According to hybrid DFT (HSE06), the hafnium-magnesium pair (Hf_Al–Mg_Al) in theta-Al₂O₃ (charge -1, spin 1/2, on the Al site with 6 O at a mean 1.93 Å and the Al site with 6 O at a mean 1.93 Å, about C1 symmetry, nucleus: Al with 4 O at 1.75 to 1.79 Å, 3.0 Å from the atom with the most spin) (remark: the isotropic part lacks core polarization) has a ²⁷Al principal hyperfine constant Aii (smallest in magnitude) of 10.4 MHz, a principal ²⁷Al hyperfine coupling of second-largest magnitude of 11.4 MHz and a largest-magnitude principal component of A(²⁷Al) of 29.3 MHz.

According to hybrid DFT (HSE06), Si on Al's site next to Zr on Al's site in wurtzite AlN (P63mc) (charge +1, spin 1/2, about C1 symmetry, nucleus: Al with 4 N at 1.86 to 1.89 Å, 3.14 Å from the atom with the most spin) (remark: the isotropic part lacks core polarization) has a ²⁷Al principal hyperfine constant Aii (smallest in magnitude) of 13.7 MHz, a principal ²⁷Al hyperfine coupling of second-largest magnitude of 13.9 MHz and a largest-magnitude principal component of A(²⁷Al) of 18.4 MHz.

At the hybrid DFT (HSE06) level, the aluminum-magnesium pair (Al_Si–Mg_Si) in beta-Si₃N₄ (#176) (charge 0, spin 1/2, about C1 symmetry, nucleus: Al with 4 N at 1.79 to 1.96 Å, part of the defect, 4.65 Å from the atom with the most spin) (remark: the isotropic part lacks core polarization) shows a ²⁷Al principal hyperfine constant Aii (smallest in magnitude) of -0.14 MHz, a principal ²⁷Al hyperfine coupling of second-largest magnitude of -0.77 MHz and a largest-magnitude principal component of A(²⁷Al) of -0.81 MHz.

According to hybrid DFT (HSE06), the aluminum-phosphorus pair (Al_Si–P_Si) in sinoite (Si₂N₂O) (charge +1, spin 1/2, about C1 symmetry, nucleus: Al with 1 O at 1.74 Å and 3 N at 1.79 to 1.92 Å, part of the defect, 1.92 Å from the atom with the most spin) (remark: the isotropic part lacks core polarization) has a ²⁷Al principal hyperfine constant Aii (smallest in magnitude) of -21.4 MHz, a principal ²⁷Al hyperfine coupling of second-largest magnitude of -23.1 MHz and a largest-magnitude principal component of A(²⁷Al) of -23.7 MHz.